With r2SCAN meta-GGA, we obtain for ScNi3Ge2 (No. 191) a ħω_p of 4.30 eV, a √⟨v_F²⟩ of 4.16 ×10⁵ m/s, a λ × ρ0 of 12.4 ×10⁻¹⁶ Ω m², a minimum plasma frequency of 3.22 eV, a highest plasma frequency ωp in any direction of 5.90 eV and a resistivity × MFP along the best axis of 7.66 ×10⁻¹⁶ Ω m².
Calculations on Sc3CS2 (No. 12) with r2SCAN meta-GGA yield a ħω_p of 3.94 eV, a √⟨v_F²⟩ of 5.58 ×10⁵ m/s, a λ × ρ0 of 18.3 ×10⁻¹⁶ Ω m², a minimum plasma frequency of 3.35 eV, a highest plasma frequency ωp in any direction of 4.26 eV and a resistivity × MFP along the best axis of 16.1 ×10⁻¹⁶ Ω m².
With r2SCAN meta-GGA, we obtain for Mn2Ni9As (No. 123) a ħω_p of 4.22 eV, a √⟨v_F²⟩ of 3.72 ×10⁵ m/s, a λ × ρ0 of 12.5 ×10⁻¹⁶ Ω m², a minimum plasma frequency of 4.05 eV, a highest plasma frequency ωp in any direction of 4.31 eV and a resistivity × MFP along the best axis of 11.7 ×10⁻¹⁶ Ω m².
With r²SCAN+U, we obtain for Ba3Mn2PuO9 (P-3m1) a ħω_p of 0.91 eV, a √⟨v_F²⟩ of 4.63 ×10⁵ m/s, a λ × ρ0 of 305 ×10⁻¹⁶ Ω m², a minimum plasma frequency of 0.71 eV, a highest plasma frequency ωp in any direction of 1.21 eV and a resistivity × MFP along the best axis of 182 ×10⁻¹⁶ Ω m².
With r2SCAN meta-GGA, we obtain for Mn2FeAl (No. 25) a ħω_p of 3.45 eV, a √⟨v_F²⟩ of 3.33 ×10⁵ m/s, a λ × ρ0 of 16.2 ×10⁻¹⁶ Ω m², a minimum plasma frequency of 0.89 eV, a highest plasma frequency ωp in any direction of 4.29 eV and a resistivity × MFP along the best axis of 10.6 ×10⁻¹⁶ Ω m².
Calculations on La3Sn2Ge2 (No. 71) with r2SCAN meta-GGA yield a ħω_p of 2.57 eV, a √⟨v_F²⟩ of 3.96 ×10⁵ m/s, a λ × ρ0 of 32.1 ×10⁻¹⁶ Ω m², a minimum plasma frequency of 1.84 eV, a highest plasma frequency ωp in any direction of 3.36 eV and a resistivity × MFP along the best axis of 18.9 ×10⁻¹⁶ Ω m².
With r2SCAN meta-GGA, we obtain for Sc6NiPt5 (No. 65) a ħω_p of 6.15 eV, a √⟨v_F²⟩ of 6.69 ×10⁵ m/s, a λ × ρ0 of 8.93 ×10⁻¹⁶ Ω m², a minimum plasma frequency of 6.02 eV, a highest plasma frequency ωp in any direction of 6.31 eV and a resistivity × MFP along the best axis of 8.60 ×10⁻¹⁶ Ω m².
With r2SCAN meta-GGA, we obtain for Ti10Ge6C (No. 162) a ħω_p of 2.14 eV, a √⟨v_F²⟩ of 2.29 ×10⁵ m/s, a λ × ρ0 of 27.0 ×10⁻¹⁶ Ω m², a minimum plasma frequency of 1.59 eV, a highest plasma frequency ωp in any direction of 2.95 eV and a resistivity × MFP along the best axis of 16.4 ×10⁻¹⁶ Ω m².
With r2SCAN meta-GGA, we obtain for Mg6NbGa12 (No. 148) a ħω_p of 4.14 eV, a √⟨v_F²⟩ of 5.26 ×10⁵ m/s, a λ × ρ0 of 16.5 ×10⁻¹⁶ Ω m², a minimum plasma frequency of 3.98 eV, a highest plasma frequency ωp in any direction of 4.45 eV and a resistivity × MFP along the best axis of 15.0 ×10⁻¹⁶ Ω m².
Calculations on V3Ru2Rh (No. 123) with r2SCAN meta-GGA yield a ħω_p of 4.74 eV, a √⟨v_F²⟩ of 3.17 ×10⁵ m/s, a λ × ρ0 of 8.34 ×10⁻¹⁶ Ω m², a minimum plasma frequency of 4.28 eV, a highest plasma frequency ωp in any direction of 4.95 eV and a resistivity × MFP along the best axis of 7.57 ×10⁻¹⁶ Ω m².
With r2SCAN meta-GGA, we obtain for Ba4CuGa4 (P42/nmc) a ħω_p of 1.24 eV, a √⟨v_F²⟩ of 2.83 ×10⁵ m/s, a λ × ρ0 of 99.0 ×10⁻¹⁶ Ω m², a minimum plasma frequency of 1.15 eV, a highest plasma frequency ωp in any direction of 1.41 eV and a resistivity × MFP along the best axis of 82.7 ×10⁻¹⁶ Ω m².
With r2SCAN meta-GGA, we obtain for Sc3Ga3Si (No. 44) a ħω_p of 3.28 eV, a √⟨v_F²⟩ of 3.79 ×10⁵ m/s, a λ × ρ0 of 18.5 ×10⁻¹⁶ Ω m², a minimum plasma frequency of 2.94 eV, a highest plasma frequency ωp in any direction of 3.76 eV and a resistivity × MFP along the best axis of 14.3 ×10⁻¹⁶ Ω m².